Calculated properties

Crystal, Space group, Functional, Result
3R-AlCuO2, -, SevenNet-0 (machine-learned potential), elastic stiffness c44 32.92 GPa; Poisson's ratio (Voigt–Reuss–Hill average) 0.312; v_L (polycrystal) 7.194 km/s; polycrystalline transverse sound velocity 3.759 km/s; Debye temperature (elastic) 576.8 K
trigonal WTiHfN3, #156, PBEsol, calculated density 12.28 g/cc; avg. NN distance r_NN 2.154 Å; cell parameter a 3.056 Å; lattice parameter c 7.561 Å; avg. NN distance at the W site (6 neighbors) 2.166 Å